Computed values

At the DFT-PBEsol level, Mo1 O6 W1 (Pmm2) (+2% biaxial strain in the (010) plane) (remark: doubtful) shows an energy difference ΔE with respect to the unstrained lattice of 11.46 meV per atom.